First-principles data

* Sr-doped, O-deficient Pca2_1 Hf0.5Zr0.5O2 with Sr on 3.12% of cation sites and O vacancies on 1.56% (charge-compensating) plus 3.12% (uncompensated) of the O sites, fully relaxed Zr16Hf15SrO61 supercell, one special quasi-random structure: r²SCAN+rVV10 mean Born effective charge of Sr 2.33 e, mean Born effective charge of Hf 5.27 e, mean Born effective charge of Zr 5.09 e, mean Born effective charge of O -2.67 e